First-principles data

LaScSi [P4/nmm] by r2SCAN -> volume 25.6 Å³/atom
Mn2TiS6 [P-3m1] by r2SCAN+rVV10 -> magnetic moment at the Mn site 3.02 Bohr magnetons